DFT results

Ti2Zn2N (P-3m1) / DFT (r2SCAN) / E_f: -0.94 eV/atom
Ba2LiMg4O24P4TlW2 (C2, no. 5) / hybrid DFT (HSE06) / calculated energy band gap: 4.05 eV
AlLuS2Te (R-3m, no. 166) / HSE06+D3 / calculated energy band gap: 2.57 eV
AsCs7S2 (Immm, no. 71) / HSE06+D3 / E_f: -0.87 eV/atom
CsNbO6Te (P312, no. 149) / G0W0@r2SCAN (with r2SCAN's spin-orbit coupling added) / smallest direct bandgap in single-shot GW (G₀W₀) with spin–orbit effects: 4.33 eV / calculated difference between the direct and fundamental band gaps (G0W0+SOC): 0.00 eV
C4Pt2Ti3W2 (R-3m, no. 166) / DFT (r2SCAN) / incompressibility: 274 GPa
Na3O4Pt (P2/c, no. 13) / r2SCANh / average volume per atom: 11.5 A^3/atom
Ag3Al4LiMg4O16Zn4 (P1, no. 1) / derived from HSE06, and from the study of doping limits (r2SCAN, against HSE06's band edges) / energy difference between the n-type and p-type doping limits: 0.55 eV
Ba16Bi7IIn7KO48 (F-43m, no. 216) / r2SCANh / ρ: 7.39 g/cc / decomposition energy (negative if stable): 35 meV/atom
Al2As4KS10Tl(0 1 0) surface (P1, no. 1) / DFT (r2SCAN) / γ_surf: 0.38 J m-2
B3Ni4 (C2/c, no. 15), slab: large / DFT (r2SCAN) / r²SCAN ΔE_ads(H): -0.48 eV
CuLiO (I4/mmm, no. 139) / DFT (PBEsol) / ρ: 4.29 g/cc